| compound | space group | theory | remark | volume [Å³/atom] |
|---|---|---|---|---|
| ordered NbW0.5Mo0.5C2 | P3m1 | PET-OMat-S (machine-learned potential) | - | 11 |
| CdNaO2Rb | C2/c | DFT-PBEsol | - | 18 |
| ordered Ta0.25Nb0.75Co2 | Imm2 | DFT (r2SCAN) | doubtful | 13 |
| CrRu4V3 | Im-3m | SevenNet-l3i5 (machine-learned potential) | - | 14 |
| InAl5As6 | Pm | DFT (LDA) | - | 23 |
| CrHfN | P4/nmm | DFT-PBEsol | - | 12 |
| MoAl2Cu3 | C2 | DFT-PBEsol | - | 13 |
| Ga4LaPd | Cmcm | PET-OMat-S (machine-learned potential) | - | 20 |
| Mg4Pt2PdZn | C2/m | DFT-PBEsol | - | 16 |
| AsCs2Na | P63/mmc | hybrid DFT (HSE06) | - | 42 |
| SnTe4Zn2 | Fmm2 | DFT (r2SCAN) | - | 32 |
| CoCrTi2 | Fm-3m | MACE-MPA-0 (machine-learned potential) | - | 13 |
| AgCuLi2O4 | Pmm2 | DFT (r2SCAN) | - | 11 |
| ordered Pd5Zn0.5Cd0.5 | P4/mmm | DFT (r2SCAN) | - | 15 |
| Ni3Ru5 | C2/m | DFT-PBEsol | - | 12 |
| Hf2Se3TaTe3 | Cm | rVV10 | - | 28 |